First-principles data

Task: estimate the PBEsol on r²SCAN+rVV10 geometries result for a shorted capacitor of tetragonal (P4mm) PbZr0.5Ti0.5O3 (001) between Ag(001) electrodes (16 cation planes thick, ending in (Zr,Ti)O2 below and PbO above, ordered alloy, fcc Ag strained to fit the film, single domain) (remark: not checked against measurements; an interface reacted).
Answer: energy difference between the polarities (polarized up minus down) -1.04 J/m²

Q: What does PBEsol with a finer k-mesh on r²SCAN+rVV10 geometries give for the TiN/o-Hf0.5Zr0.5O2/TiN stack in short circuit ((001)-oriented Pca2_1 film, N-terminated (111) electrodes) (8 cation planes thick, ordered alloy, rock-salt TiN strained to fit the film, abrupt single-domain model, polarization counted from cubic fluorite, with 1 O removed for each outermost cation at its top interface) (remark: not checked against measurements; an electrode reconstructed)?
A: The energy difference between the polarities (polarized up minus down) is 1.58 J/m².